Simulation summary

Formula & Symmetry & Case & Method & Electronic density of states near the Fermi level (within about 0.2 eV) [states/eV per atom] & Average electron speed at the Fermi level [10⁵ m/s] \\
\hline
AgPt3 & Pmmm & on the lattice of RhPt3 & r2SCAN+rVV10 & 1.184 & 3.153 \\